{"formula": "rhombohedral Sr2TlIO6", "sg": "R3, no. 146", "xc": "MACE-MPA-0 (machine-learned potential)", "Hill shear modulus [GPa]": 24.20, "E_VRH [GPa]": 65.10, "elastic modulus C11 [GPa]": 122.8, "elastic modulus C12 [GPa]": 71.31, "elastic modulus C13 [GPa]": 50.96, "elastic modulus C33 [GPa]": 73.33}